DFT results

formula  symmetry  system  theory  work function φ [eV]
CoNi(11-20) surface  P-6m2  6.1 Å thick film  BEEF-vdW  4.64